Calculated properties

Compound  Symmetry  Functional  Density ρ [g cm⁻³]  Energy relative to the most stable decomposition products [meV atom⁻¹]  Energy of cohesion [eV/atom]  DOS(EF) [per eV per atom]
In5Te4Br  I4/mmm  r2SCAN  6.16  104  2.67  0.37